Calculations on Ti2TaPtN (P4/mmm, #123) with DFT (r2SCAN) yield a ρ × λ (worst axis) of 16.5 ×10⁻¹⁶ Ω m² and a degree of spin polarization of the current of -13 %.